Computed values

Q: What does r²SCAN give for Zr2Rh3Si4 in Cmce?
A: The wavelength at the reflectance minimum is 410 nm and the reflectance at the dip minimum is 40 %.

Task: estimate the r²SCAN result for AuMg3N in Pm-3m.
Answer: wavelength at the reflectance minimum 440 nm and reflectance at the dip minimum 25 %

Task: estimate the r²SCAN+rVV10 result for ScSe<sub>3</sub> in Cmcm, No. 63.
Answer: wavelength at the reflectance minimum 530 nm and reflectance at the dip minimum 35 %

Q: What does r²SCAN give for MgTiRhPt in F-43m, No. 216?
A: The wavelength at the reflectance minimum is 420 nm and the reflectance at the dip minimum is 45 %.

Task: estimate the r²SCAN+rVV10 result for Li(O2)4 in R-3m.
Answer: wavelength at the reflectance minimum 660 nm and reflectance at the dip minimum 3 %

Task: estimate the r²SCAN result for Sr2LaZn2 in P4/mbm.
Answer: wavelength at the reflectance minimum 690 nm and reflectance at the dip minimum 57 %

Q: What does r²SCAN give for Sr2TaIr4Ge3 in P-4m2?
A: The wavelength at the reflectance minimum is 520 nm and the reflectance at the dip minimum is 37 %.

Q: What does r²SCAN give for Mg<sub>3</sub>Ag<sub>6</sub>In<sub>2</sub> in C2/m, No. 12?
A: The wavelength at the reflectance minimum is 720 nm and the reflectance at the dip minimum is 63 %.